With ωB97M-V//r²SCAN+rVV10, we obtain for the reaction OH* + aniline → NHPh* + H2O on methylated amorphous SiO2 (a model of SiOCH), with 2.8 Si-CH3 and 1.4 OH per nm² (1.45 nm² cell) (remark: r2SCAN+rVV10 missed its lab check on barriers; one patch of a glass that a learned potential made; the slab may have a lower form) an activation barrier from the adsorbed state of 1.80 eV and a transition-state level, with the zero of energy at the separated reactants of 0.82 eV. Calculations on the reaction GeH4(g) + H* → GeH3* + H2(g) (exchange with a surface group; the two bonds swap partners) at a surface Si atom on hydrogen-covered silicon (001)-2×1 surface with its in-plane lattice parameter changed by +3.0% (cell cross-section 2.51 nm² parallel to the surface) with HSE06-D3(BJ)//r²SCAN+rVV10 with a ωB97M-V cluster correction (remark: not checked against measurements; a lower path may exist) yield an activation energy from the adsorbed state of 2.86 eV, a ΔE‡ measured from the infinitely separated reactants of 2.57 eV, a reverse barrier from the adsorbed products of 2.83 eV and a max(Ej − Ei) over all states i and later states j of the reaction path, including the desorbed state of 2.86 eV.